According to DFT (PBEsol), a (1 0 0)-oriented Ga<sub>4</sub>AlP<sub>2</sub>As<sub>3</sub> surface (I-4m2, tetragonal) (film 3.9 angstroms in thickness) has an ionization potential of 5.41 eV.

At the HSE06 hybrid DFT level, a (11-20)-oriented sodium lutetium sulfide surface (R-3m, rhombohedral) (film 5.7 angstroms in thickness) shows an ionization potential of 5.18 eV.

According to HSE06@PBE, an atomically thin sheet of α-zirconium nitride bromide (number of layers: 2) has an ionization potential of 7.04 eV.

According to PBE+D4, a (1 1 0)-oriented rock-salt aluminum nitride surface (film 7.2 angstroms in thickness) has an ionization potential of 4.63 eV. When AlN (P63mc) is measured, the ionisation energy is 9.5 eV (air-exposed epitaxial film, unchanged after sputter and anneal, synchrotron ARUPS).

According to DFT (PBEsol), a sheet of Hf3SnS6Se2 has an ionization potential of 6.06 eV.

At the DFT (PBEsol) level, a (1 1 0) slab of nantokite (copper(I) chloride) (film 7.5 angstroms in thickness) shows an ionization potential of 5.29 eV.

At the r2SCAN meta-GGA level, the (100) surface of orthorhombic Bi2Se3 (Pnma) (11.7 Å film) shows an ionization potential of 5.61 eV.

At the PBEsol+D3 level, an atomically thin sheet of BiSbSeTe<sub>2</sub> (R3m, rhombohedral) (1 ML) (remark: doubtful) shows an ionization potential of 5.19 eV.

According to DFT (PBEsol), a (1 0 0)-oriented CuBiOTe surface (P4/nmm, tetragonal) (film 8.0 angstroms in thickness) has an ionization potential of 3.80 eV.

According to HSE06@PBE, an atomically thin sheet of ordered MoS<sub>1.5</sub>Se<sub>0.5</sub> (Cm, monoclinic) (1 ML) (remark: doubtful) has an ionization potential of 6.08 eV.

At the DFT (PBE) level, a sheet of AgP2BiS6 (remark: doubtful) shows an ionization potential of 6.24 eV.

According to r2SCAN meta-GGA, a (0 1 0)-oriented scandium tantalate surface (P-1, triclinic) (film 15.3 angstroms in thickness) has an ionization potential of 3.77 eV.

According to optB88-vdW, a film, in (11-20) orientation, of BeSiP<sub>2</sub> (slab thickness of about 11 Å, surface indexed in the ordered cell) has an ionization potential of 5.50 eV.

According to r2SCAN meta-GGA, a (10-10)-oriented lithium hexafluorohafnate surface (P-31m, trigonal) (film 4.3 angstroms in thickness) has an ionization potential of 9.14 eV.

At the DFT (PBEsol) level, a neutral W vacancy in a sheet of WS2 (36-atom cell) shows an ionization potential of 5.62 eV.

According to DFT (PBE), the (0001) surface of ilmenite-type ZnTiO3 (R-3) (9.4 Å film) has an ionization potential of 6.36 eV.

At the vdW-DF2 level, a (11-20)-oriented ZnGeCSe surface (R3m, rhombohedral) (film 7.1 angstroms in thickness) shows an ionization potential of 5.08 eV.

At the HSE06@PBE level, a (1 0 0)-oriented dicesium trisulfide surface (Cmc2<sub>1</sub>, orthorhombic) (film 7.6 angstroms in thickness) shows an ionization potential of 4.79 eV.

According to DFT (PBE), a (11-20)-oriented Cd<sub>5</sub>S<sub>2</sub>SeTe<sub>2</sub> surface (R3m, rhombohedral) (film 6.5 angstroms in thickness) has an ionization potential of 5.32 eV.

At the DFT (PBEsol) level, an atomically thin sheet of Ga<sub>6</sub>TeSe<sub>2</sub>S<sub>3</sub> (remark: doubtful) shows an ionization potential of 5.87 eV.

At the WC level, a (11-20)-oriented In<sub>2</sub>NP surface (P3m1, trigonal) (film 3.9 angstroms in thickness) shows an ionization potential of 5.40 eV.

According to HSE06@PBE, a sheet of Sn2SSe (Amm2) (1 layer) (remark: doubtful) has an ionization potential of 4.54 eV.

At the DFT (PBEsol) level, a (1 0 0)-oriented ordered ZnS<sub>0.6</sub>Se<sub>0.4</sub> surface (C2, monoclinic) (film 4.3 angstroms in thickness) shows an ionization potential of 6.13 eV.

According to PBE+D3(BJ), a (11-20)-oriented cesium oxide surface (R-3m, rhombohedral) (film 6.4 angstroms in thickness) has an ionization potential of 2.26 eV.